Calculated properties

According to r²SCAN, an O atom (bonded to 1 In and 2 Ga; 3.33 Å from the defect) at interstitial H (charge -1; as a hydroxyl; nearest metals Zn at 2.4 Å, Ga at 2.4 Å, Zn at 2.7 Å, In at 3.1 Å and In at 3.3 Å) in amorphous InGaZnO4 (remark: not checked against measurements; a learned potential made the glass; metals trap two of the electrons, and in HSE06 such forms are almost never as stable as charge +1; includes a lasting rearrangement of the glass; without the cell's charged background, about 0.2 eV higher per unit of positive charge; with the core hole its sign may differ) has an O 1s BE shift (initial state only) vs. mean O BE of the defect-free film of -0.31 eV and an initial-state O 1s core-level binding energy shift relative to the same atom in the defect-free structure of 0.01 eV.